Q: What does DFT-PBEsol give for Fe2NiPd [P4/mmm, no. 123]?
A: The lattice constant a is 3.615 Å, the lattice constant c is 3.677 Å, the density is 9.567 g/cm³, the mean distance to the nearest neighbour is 2.556 Å, the shortest distance from Fe to its first shell of neighbours is 2.556 Å and the longest distance from Fe to its first shell of neighbours is 2.578 Å.

Task: estimate the DFT (r2SCAN) result for perovskite RbMnF3 [Pm-3m].
Answer: largest spin moment on one atom 4.572 μB

Q: What does r2SCAN+rVV10 give for KLaO6Ti2 [Amm2, no. 38] (+3.6% shear, axes [001] and [100]) (remark: doubtful)?
A: The hole mass (harmonic mean over directions) is 1.276 m_e.

Task: estimate the DFT (LDA) result for GaInS6Y2 [P-6m2, no. 187].
Answer: calculated band gap 0.2 eV

Q: What does PBE+D3(BJ) give for WReS4 [P-6m2]?
A: The volume is 17 Å³ per atom.

Q: What does PET-OMat-S (machine-learned potential) give for Au4Cl3N3 [C2, no. 5] (ε_[010] = +1%, uniaxial)?
A: The volume is 20 Å³ per atom.

Task: estimate the DFT-PBE result for CoIr3 [Cmmm, no. 65].
Answer: calculated band gap 0.0 eV

Q: What does DFT-PBE give for a sheet of HfO2?
A: The electron affinity is 3.1 eV.